DFT results

Task: estimate the LMBJ result for AlBiO2S [P4mm, No. 99].
Answer: calculated smallest direct gap 3.977 eV

Task: estimate the PBE0 result for calcium stannate (CaSnO3) [R-3, No. 148].
Answer: calculated smallest direct gap 5.876 eV

Task: estimate the r2SCAN+rVV10 result for Sr3PbSe4 [Pmmm].
Answer: calculated smallest direct gap 2.366 eV

Task: estimate the HSE result for Pb3CdSSe3 [Cm].
Answer: calculated smallest direct gap 1.389 eV

Task: estimate the r²SCAN result for AlBAs2 [P-4m2, No. 115] (+1.5% biaxial strain in the (001) plane, other dimensions held).
Answer: calculated smallest direct gap 0.851 eV

Task: estimate the HSE result for Ta2AlLuO8 [Cmmm, No. 65] (on the lattice of ScAlTa2O8).
Answer: calculated smallest direct gap 4.117 eV

Q: What does DSH give for magnesium cyanamide (MgCN2) [R-3m, No. 166]?
A: The calculated smallest direct gap is 7.192 eV.

Q: What does optB88-vdW give for TeO3 [R-3c] (-4.5% biaxial strain in the (11-20) plane)?
A: The calculated smallest direct gap is 0.850 eV.

Q: What does DD-RSH-CAM give for Ag3K3Sb2 [R-3m, No. 166]?
A: The calculated smallest direct gap is 1.981 eV.

Task: estimate the r²SCAN result for Li2NaRbSe2 [P4mm, No. 99].
Answer: calculated smallest direct gap 2.571 eV

Task: estimate the HSE result for RbSnP [R3m] (on the lattice of KSnP).
Answer: calculated smallest direct gap 1.399 eV

Q: What does WC give for strontium oxide (SrO) [P63/mmc, No. 194] (started as wurtzite)?
A: The calculated smallest direct gap is 2.659 eV.
Experimentally, SrO (phase not stated) has a smallest direct gap of 5.79 eV (2 K, at X).